Computed values

| compound | system | theory | remark | adsorbate binding energy (negative = attractive) [eV] |
|---|---|---|---|---|
| Zn(C2H5)2 adsorbed on the Ru(0001) surface with 2.5 preadsorbed acetylacetonate ligands per nm² | 1.59 nm² cell, acac: acetylacetonate | r²SCAN+rVV10//rev-vdW-DF2 | the same calculation in rev-vdW-DF2 missed its lab check on clean surfaces; an adsorbed state may be short-lived; only a state on top of the layer, and a chemisorbed one may have been missed | -0.58 |